DFT results

Within DFT-PBE, ordered Rb1.5K1.5AuO (No. 115) is found to have a calculated widest band gap in the vicinity of the Fermi level of 0.224 eV and a calculated E_gap (HOMO-LUMO) of 0.224 eV.